Simulation summary

## Mg1 O2 Zn1 (Pmc2_1), potassium replacing magnesium, chemically ordered alloy
HSE06 results
remark: not checked against measurements
FWHM at room temperature of the luminescence from electron capture by a centre of charge 0: 0.60 eV

## YAG (YAG), bismuth replacing yttrium
HSE06 results
FWHM at room temperature of the luminescence from electron capture by a centre of charge +1: 0.66 eV

## Cd1 Mg3 Te4 (P-43m), cobalt replacing cadmium, chemically ordered alloy
HSE06 results
remark: this method missed its lab check on levels
PL band width W(300 K) for hole capture by the -1 state: 0.25 eV

## Al3 Ga1 P4 (P-43m), vanadium replacing aluminum, chemically ordered alloy
HSE06 results
remark: this method missed its lab check on levels
PL band width W(300 K) for hole capture by the -1 state: 0.25 eV